Computed values

At the GGA-PBE level, an atomically thin sheet of SnTaS2Se2 (+0.8% biaxial strain in its plane) shows a density of states N(E) averaged over approximately EF ± 0.2 eV of 0.404 states/eV per atom, an energy relative to the unstrained structure of 0.827 meV/atom and a mean in-plane stress (σxx + σyy)/2 (negative in compression) of 0.497 N/m. At the DFT-LDA level, cuprous aluminum tetrachloride (P2/m, monoclinic) (-1.2% uniaxial strain along [100]) (remark: doubtful) shows a directionally averaged hole effective mass (harmonic mean) of 4.221 m₀. According to GGA-PBEsol, rock-salt cadmium selenide has a mean Fermi velocity ⟨vF⟩ of 4.451 10⁵ m/s, a Voigt–Reuss–Hill shear modulus of 30.72 GPa, an E_VRH of 80.70 GPa and an E − EZB of 94.37 meV/atom. As measured, CdSe (P63mc) has a shear modulus of 15 GPa (polycrystal, 298 K) and a Young's modulus of 50 GPa. At the PET-OMat-S (machine-learned potential) level, La2TaNbN4 (P-6m2) shows a lowest optical phonon frequency at Γ (imaginary shown as negative) of 80.62 cm-1.